Simulation summary

1. CeS in Fm-3m: rVV10 formation enthalpy -2.1 eV atom⁻¹ [lab value: formation enthalpy -459.4 kJ/mol (298 K)]